Calculated properties

Calculations on a-SiOₓ with x = 1.5 and one extra Ti atom (electron chemical potential at midgap) with r2SCAN+rVV10 on r2SCAN geometries (remark: not checked against measurements; the glass is a bond-switching model; charge or spin leaves the guest in some cells) yield a most stable charge state of 1 e. Calculations on Be_Al at an a-type edge threading dislocation in AlN (aluminium nitride) (P63mc) (Burgers vector 1/3⟨11-20⟩, line along [0001], glide plane (1-100), core structure: 4 ring, one defect per 10.0 Å of line) with HSE06 on r2SCAN geometries (remark: not checked against measurements) yield a most stable charge state (at the core, Fermi level at mid-gap) of -1 e, a most stable charge state (in the bulk, Fermi level at mid-gap) of -1 e, a transition level above the bulk valence band (+1/0, at the core) of 0.93 eV, a transition level above the bulk valence band (0/-1, at the core) of 1.54 eV and a transition level above the bulk valence band (0/-1, in the bulk) of 1.00 eV. With r2SCAN+rVV10 on r2SCAN geometries, we obtain for an extra Sn atom in amorphous silicon oxycarbide with 9% C and no H (Fermi level at mid-gap) (remark: not checked against measurements; the glass is a bond-switching model; no lower charge was tried) a most stable charge state of 0.00 e. Calculations on interstitially incorporated Ag in amorphous AlN (electron chemical potential at midgap) with DD-PBE0 on r2SCAN geometries (remark: not checked against measurements; a learned potential made the glass) yield a most stable charge state of 1 e. Calculations on substitutional As on the O site at a perfect basal ⟨a⟩ screw dislocation in ZnO (zinc(II) oxide) (P63mc) (Burgers vector 1/3⟨11-20⟩, line along ⟨11-20⟩, core structure: shuffle set, in the middle of a six-membered ring, one defect per 12.9 Å of line) with HSE06 on r2SCAN geometries (remark: not checked against measurements) yield a most stable charge state (at the core, Fermi level at mid-gap) of 3 e, a most stable charge state (in the bulk, Fermi level at mid-gap) of 1 e, a transition level above the bulk valence band (+3/+1, at the core) of 1.60 eV, a transition level above the bulk valence band (+1/-1, at the core) of 2.23 eV, a transition level above the bulk valence band (+3/+1, in the bulk) of 1.25 eV and a transition level above the bulk valence band (+1/0, in the bulk) of 1.32 eV. With HSE06 on r2SCAN geometries, we obtain for Mn_i at the core of the undissociated 60° dislocation in Si (elemental silicon) (Fd-3m) (Burgers vector 1/2⟨110⟩, line along ⟨110⟩, glide plane (111), core structure: glide set, with a 5/7 ring and its core atoms paired along the line, one defect per 15.4 Å of line) (remark: not checked against measurements) a most stable charge state (at the core, Fermi level at mid-gap) of 1 e, a most stable charge state (in the bulk, Fermi level at mid-gap) of 1 e, a transition level above the bulk valence band (+2/+1, in the bulk) of 0.40 eV and a transition level above the bulk valence band (+1/0, in the bulk) of 0.99 eV. Calculations on interstitially incorporated Zn in amorphous GeO2 (electron chemical potential at midgap) with PBEsol on r2SCAN geometries (remark: not checked against measurements; a learned potential made the glass) yield a most stable charge state of 2 e. With PBEsol on r2SCAN geometries, we obtain for an extra Y atom in amorphous LaAlO3 (Fermi level at mid-gap) (remark: not checked against measurements; a learned potential made the glass) a most stable charge state of 3 e. Calculations on interstitial Na at the 30° Shockley partial in Ge (Fd-3m) (Burgers vector 1/6⟨112⟩, line along ⟨110⟩, glide plane (111), core structure: glide set, with its core atoms paired along the line, one defect per 16.1 Å of line) with HSE06 on r2SCAN geometries (remark: not checked against measurements; an electronic state is unsure) yield a most stable charge state (at the core, Fermi level at mid-gap) of 1 e and a most stable charge state (in the bulk, Fermi level at mid-gap) of 1 e. Calculations on nickel replacing gallium at the arsenic core of the Lomer edge dislocation in GaAs (gallium(III) arsenide) (F-43m) (Burgers vector 1/2⟨110⟩, line along ⟨110⟩, glide plane (001), core structure: 5/7 ring, one defect per 16.0 Å of line) with HSE06 on r2SCAN geometries (remark: not checked against measurements; the crystal between the cell's cores is strongly sheared) yield a most stable charge state (at the core, Fermi level 47% of the way up the gap) of -1 e, a most stable charge state (in the bulk, Fermi level 47% of the way up the gap) of -1 e, a transition level above the bulk valence band (0/-1, in the bulk) of 0.11 eV and a transition level above the bulk valence band (-1/-2, in the bulk) of 1.26 eV. Calculations on one extra Ti atom in organosilicate glass (SiCOH) with a 1:1 methyl:Si ratio (electron chemical potential at midgap) with PBEsol on r2SCAN geometries (remark: not checked against measurements; the glass is a bond-switching model; a higher charge may be more stable; no lower charge was tried; this method may prefer other sites) yield a most stable charge state of 0.00 e. With r2SCAN+rVV10 on r2SCAN geometries, we obtain for interstitial Ir in amorphous SiBCN containing 8% H (electron chemical potential at midgap) (remark: not checked against measurements; the glass is a bond-switching model; no lower charge was tried; the guest binds to a flaw of the glass in some cells) a most stable charge state of -1 e. Calculations on interstitially incorporated Ag in amorphous Si3N4 (electron chemical potential at midgap) with r2SCAN+rVV10 on r2SCAN geometries (remark: not checked against measurements; a learned potential made the glass; the guest binds to a flaw of the glass in some cells) yield a most stable charge state of 1 e. With HSE06 on r2SCAN geometries, we obtain for interstitially incorporated Ni in amorphous GeS2 (electron chemical potential at midgap) (remark: not checked against measurements; a learned potential made the glass; the guest binds to a flaw of the glass in some cells) a most stable charge state of 0.00 e. Calculations on interstitially incorporated Ir in amorphous WO3 (electron chemical potential at midgap) with PBEsol on r2SCAN geometries (remark: not checked against measurements; a learned potential made the glass) yield a most stable charge state of 3 e. With r2SCAN meta-GGA, we obtain for interstitially incorporated La in amorphous SnO2 (electron chemical potential at midgap) (remark: not checked against measurements; a learned potential made the glass) a most stable charge state of 3 e.